Pb3SSe2 [Immm], (100) surface, 6.4 Å film | PBEsol | work function φ 4.41 eV